DFT results

At the r2SCAN meta-GGA level, N at the fcc Cu Σ9 (114)[1-10] symmetric tilt GB (site of lowest segregation energy, one solute atom per 1.08 nm²) shows a shortest N-Cu distance from the solute of 1.93 Å, a Bader charge of the N solute of -1.23 e and a Voronoi volume of the N solute of 7.5 Å³.
At the r2SCAN meta-GGA level, N at the Cu(111)/N-terminated TiN(111) coincidence interface (most energetically favourable site, 1 impurity atom per 0.66 nm², cell matching 4:3, misorientation 30°, strain on TiN -2.4%/-2.4%) (remark: an idealized interface, with no sites tried inside the TiN) shows a shortest N-Cu distance from the solute of 1.92 Å, a Bader charge of the N solute of -1.25 e and a Voronoi volume of the N solute of 7.1 Å³.
At the r2SCAN meta-GGA level, N at the coincidence interface of Cu(111) with O-terminated α-quartz SiO2(0001) (most stable site, one solute atom per 0.66 nm², matched at 4:1 surface cells, rotated by 0°, SiO2 strained by 2.8% and 2.8%) (remark: an idealized interface, with no sites tried inside the SiO2) shows a shortest N-Cu distance from the solute of 1.82 Å, a Bader charge of the N solute of -1.20 e and a Voronoi volume of the N solute of 8.2 Å³.